DFT results

La3As2S in Immm by LAK (remark: doubtful: it includes the strain energy of another functional's geometry) => ΔHf -2.01 eV per atom
Nb3Ta2Ti in P4/mmm by r2SCAN+SOC => ΔHf 0.04 eV per atom
WVB4 in Immm by RPA@PBEsol (remark: doubtful: it includes the strain energy of another functional's geometry) => ΔHf -0.40 eV per atom
Sn3GeTe4 in P3m1 by r2SCAN+rVV10 => ΔHf -0.14 eV per atom